Calculated properties

Task: estimate the PET-OMAD-S+D3(BJ) (machine-learned potential) result for GaAl3N4 (P-43m) (-0.75% biaxial strain in the (111) plane).
Answer: energy difference ΔE with respect to the unstrained lattice 1.733 meV atom⁻¹ and average of the two in-plane principal stresses (tension taken as positive) -3.575 GPa

Q: What does PBEsol give for tetragonal ScAl4N5 (I-4m2) (remark: doubtful)?
A: The directionally averaged hole effective mass (harmonic mean) is 1.304 m_0.